{"compound": "monoclinic Ag5Pd4", "space_group": "C2/m", "system": "+0.75% biaxial strain in the (001) plane", "method": "EAM (force field)", "volume [Å³/atom]": 15.9}
{"compound": "orthorhombic NbCs3O4", "space_group": "Imm2", "method": "PET-MAD-S 1.6+D3(BJ) (machine-learned potential)", "volume [Å³/atom]": 25.2}